* Ru3CuAl4 [P4/mmm, No. 123]: HSE06 heat of formation -0.78 eV atom⁻¹
* ScInN2 [P3m1, No. 156]: N12 (remark: doubtful: it includes the strain energy of another functional's geometry) heat of formation -0.64 eV atom⁻¹